non-crystalline Al$_3$O$_3$N, reaction Al-N + H2 → Al-H + H-N of one molecule with one Al-N bond, lowest of all such bonds tested by rev-vdW-DF2 on r2SCAN+rVV10 geometries (remark: the same calculation in r2SCAN+rVV10 missed its lab check on reaction energies; a learned potential made the glass; the search is unsure in glasses with a metal) -> Δ$_r$E relative to the infinitely separated molecule and glass, negative if exoergic 0.26 eV
Ta(NH)I$_4$* dissociation to Ta(NH)I$_3$* + I* over ε-TaN(10$\bar{1}$1) with N termination by optB88-vdW//rev-vdW-DF2 (remark: this method puts whole depositions too far uphill; a pose with a barely broken bond is lower) -> reaction energy E$_{rxn}$, non-interacting separate adsorbates -0.34 eV
reaction Ru(cymene)(chd)* → Ru(cyclo[C(C(CH3)2)CHCHC(CH3)CHCH])(chd)* + H* on Ru(10-11), chd: 1,3-cyclohexadiene, cymene: p-cymene by RPBE//rev-vdW-DF2 (remark: this method puts whole depositions too far uphill; an adsorbate's ring lies on the surface, and has nearly left its metal) -> reaction energy E$_{rxn}$, non-interacting separate adsorbates -2.31 eV
the reaction SiH2OC(CF3)(CHC(CF3)(O))* → SiHOC(CF3)(CHC(CF3)(O))* + H* on Ir(100) by rev-vdW-DF2 (remark: not checked against measurements) -> reaction energy E$_{rxn}$, non-interacting separate adsorbates -1.22 eV
the reaction SiH3CH3* → CH3* + SiH3* on Si-terminated C54-TiSi2(111) precovered with 17.6 Ti per nm², 1.36 nm² cell by RPBE//rev-vdW-DF2 (remark: not checked against measurements; the program warned about an electronic state; an adsorbed state may be short-lived; it may split as it lands) -> reaction energy E$_{rxn}$, non-interacting separate adsorbates -0.44 eV
hydroxylated monoclinic HfO$_2$($\bar{1}$11) with 2.3 terminal and 2.3 bridging OH/nm², reaction O-H* + Mn(EtCp)2 → O-Mn(EtCp)* + EtCpH (first ligand exchange), periodic surface cell, 1.31 nm² by r2SCAN+rVV10 (remark: not checked against measurements; the gas's spin state is unsure) -> E$_{rxn}$ (separated products vs. separated reactants) -1.11 eV, reaction energy from separated reactants to separated products, best site found -1.25 eV, energy change from separated reactants to products still adsorbed on the surface -1.64 eV
the reaction NH2* + O* → NH* + OH* on Si-terminated ZrSi2(021) (axes c < a < b) by RPBE//rev-vdW-DF2 (remark: not checked against measurements) -> reaction energy E$_{rxn}$, non-interacting separate adsorbates 0.54 eV
Si(100)-(2×1) with H-Si-Si-H surface dimers, reaction Si-H* + FeCp2 → Si-Fe(C5H5)* + CpH (ligand exchange on a hydrogen-ended surface), periodic surface cell, 1.18 nm² by rev-vdW-DF2//r2SCAN+rVV10 (remark: not checked against measurements; its electronic state is in doubt) -> E$_{rxn}$ (separated products vs. separated reactants) 1.91 eV, desorption energy E$_{des}$ (gaseous product) 0.57 eV